Calculated properties

- Cu self-diffusion along the Σ7 (321)[-111] symmetric tilt grain boundary in fcc Cu: DFT (r2SCAN) (remark: this method missed its lab check) Q along [-111] (formation + migration) 0.90 eV, Q along [1-45] (formation + migration) 0.90 eV, activation energy in the easiest direction minus the bulk value -1.06 eV
- Ru self-diffusion along the Σ7 (0001) twist grain boundary in hcp Ru: DFT (r2SCAN) (remark: this method missed its lab check) Q along [3-1-20] (formation + migration) 3.46 eV, Q along [-15-40] (formation + migration) 3.46 eV, activation energy in the easiest direction minus the bulk value -1.81 eV
- rhodium self-diffusion along the Σ9 (221) symmetric grain boundary ([1-10] tilt axis) in fcc rhodium: RPBE (remark: the same calculation in r2SCAN missed its lab check) Q along [1-10] (formation + migration) 1.99 eV, Q along [11-4] (formation + migration) 1.99 eV, activation energy in the easiest direction minus the bulk value -1.45 eV
- Cu diffusion along the fcc Al Σ3[1-10](112) STGB: DFT (r2SCAN) (remark: this method missed its lab check) Q along [1-10] (formation + migration) 0.80 eV, Q along [11-1] (formation + migration) 1.43 eV